Computed values

Formula	Space group	Method	Result
monoclinic VHfS4	Pc, No. 7	GGA-PBEsol	net magnetic moment μ 0.2 μ_B/atom
rhombohedral ordered Sc0.8In0.2N	R-3m, No. 166	PET-OMAD-S (machine-learned potential)	softest optical mode frequency at q = 0 (negative if unstable) 99.73 cm⁻¹